Simulation summary

With r2SCAN+SOC, we obtain for AlLa2Si (Amm2) a formation energy of -0.66 eV atom⁻¹.
Calculations on LiCo6Ge6 (P6/mmm) with PBEsol yield a formation energy of -0.34 eV atom⁻¹.